Computed values

| Crystal | System | Method | Remark | Lower limit of log10 of the uptake rate on Cu(111) over that on methylated SiO2 (150 °C) | Lower limit of log10 of the uptake rate on Cu(111) over that on methylated SiO2 (250 °C) | Lower limit of log10 of the uptake rate on Cu(111) over that on methylated SiO2 (350 °C) | Upper limit of log10 of the uptake rate on Cu(111) over that on methylated SiO2 (150 °C) | Upper limit of log10 of the uptake rate on Cu(111) over that on methylated SiO2 (250 °C) | Upper limit of log10 of the uptake rate on Cu(111) over that on methylated SiO2 (350 °C) |
|---|---|---|---|---|---|---|---|---|---|
| bare Cu(111) versus amorphous SiO2 with 4.1 Si-CH3 per nm² | initial uptake of HfCl4 with no inhibitor, precursor at 10 Pa | transition-state theory on r²SCAN+rVV10 (no better than guessing on published processes) | this method missed its lab check on sticking probabilities; first steps on ideal surfaces, not a film's selectivity; one patch of a glass that a learned potential made; the limits are for a further step that takes 1 s or no time; the slab may have a lower form; this approach missed its lab check on selectivity | 14.1 | 9.0 | 5.6 | 17.1 | 14.5 | 12.8 |